DFT results

Calculations on Zn5CuPd2 [I4/mmm, #139] with r2SCAN yield a quadrupole coupling size (Cu) of 10.8 MHz and a highest NQR line (Cu) of 5.41 MHz.

Calculations on ZnBaTe2O7 [Ama2, #40] with r2SCAN yield a quadrupole coupling size (Zn) of 16.4 MHz and a highest NQR line (Zn) of 4.88 MHz.